Task: estimate the PET-OMat-S (machine-learned potential) result for AuIn4 (space group Ccce).
Answer: energy of formation -0.1 eV per atom